Calculated properties

formula; symmetry; system; method; work function [eV]
(0001) NiAs-type NiBi surface; -; Ni termination above Bi; r2SCAN meta-GGA; 4.30
(100) Sr2CaPd4Sb3 surface; P-4m2; SrCaPd2Sb termination above SrPd2Sb2; r2SCAN meta-GGA; 3.19
(001) Pt5InP surface; P4/mmm; half a plane of P termination above 2 Pt; r2SCAN meta-GGA; 5.55
(101) Ca2NiO4 surface; I4/mmm; half a plane of NiO termination above O; r2SCAN meta-GGA; 5.52
Fe3Al9Si; P63/mmc; (0001) surface, ending in Si over 3 Al; r2SCAN meta-GGA; 4.54
(101) Nb7B4C4 surface; Immm; B termination above Nb and C; r2SCAN meta-GGA; 3.89
(110) LiIrSn4 surface; I4/mcm; 2 Sn termination above Sn; r2SCAN meta-GGA; 4.43
(010) La2Rh5B4 surface; Fmmm; half a plane of La2Rh termination above 2 B; r2SCAN meta-GGA; 2.71
(001) CaIrGe3 surface; I4mm; Ir termination above 2 Ge; r2SCAN meta-GGA; 4.85
MgHf2Pt2; P4/mbm; (110) surface, ending in Hf over Pt; r2SCAN meta-GGA; 3.80
(0001) DyCuGe surface; P63mc; Dy termination above Ge; r2SCAN meta-GGA; 3.60
(0001) BaHgSn surface; P63/mmc; half a plane of Ba termination above HgSn; r2SCAN meta-GGA; 1.44
(111) YMgCu4 surface; F-43m; half a plane of Mg termination above 3 Cu; r2SCAN meta-GGA; 3.48
(100) Ni3PdSi4 surface; P21/m; Si termination above Ni2Pd (out of Ni2Pd2) and Si; r2SCAN meta-GGA; 4.69
(0001) ScZrNi4Al2 surface; P-6m2; Sc termination above Ni; r2SCAN meta-GGA; 2.51
(112) LaIr2GaSi surface; P4/nmm; Si termination above Ir; r2SCAN meta-GGA; 3.85